Crystal; Functional; Remark; Dissociation energy at 0 K [eV]
splitting of the free GeI⁺ molecular ion into a singly charged germanium cation and a neutral iodine atom; ωB97M-V//ωB97X-D3(BJ); not checked against measurements; 3.23
gas-phase dissociation Te(tBu)F⁺ → TeF + tBu⁺; ωB97M-V//ωB97X-D3(BJ); not checked against measurements; 0.62
the gas-phase dissociation ZrH2F⁺ → ZrHF⁺ + H; ωB97M-V//ωB97X-D3(BJ); not checked against measurements; 2.61
the gas-phase dissociation SnO(OH)2⁻ → SnO(OH) + OH⁻; ωB97M-V//ωB97X-D3(BJ); not checked against measurements; 3.34